wurtzite AlN, Ir replacing Al (IrAl), charge -2, spin 1, about C3v symmetry, nucleus: Al with 4 N at 1.82 to 1.91 Å, 3.48 Å from the atom with the most spin, mean of 3 alike / r²SCAN on HSE06 geometries / quadrupole coupling constant C_Q(²⁷Al): -5.45 MHz / spin density integrated over the atom's Voronoi cell: 0.004 electrons